{"formula": "CS2", "sg": "P42/mnm, no. 136", "xc": "vdW-DF", "remark": "doubtful", "directionally averaged hole effective mass (harmonic mean) [m_0]": 0.985}
{"formula": "C5H8N4O4", "sg": "Cc, no. 9", "case": "at a pressure of 2 GPa", "xc": "r2SCAN+D3(BJ)", "directionally averaged hole effective mass (harmonic mean) [m_0]": 2.905}